Compound, Case, Functional, Remark, Average Born effective charge of K along the a axis [e], "avg. K Born effective charge (BEC, bb component) [e]", Mean Born effective charge Z*cc of K [e], Average Born effective charge of Ca along the a axis [e], "avg. Ca Born effective charge (BEC, bb component) [e]", Mean Born effective charge Z*cc of Ca [e]
K/Nb co-doped perovskite CaTiO₃ (2 K_Ca + 2 Nb_Ti per 8 f.u.), "single SQS, fully relaxed, space group Cc, pseudocubic a ≤ b ≤ c", PBEsol on r2SCAN+rVV10 geometries, not checked against measurements, 1.20, 1.20, 1.15, 2.47, 2.47, 2.56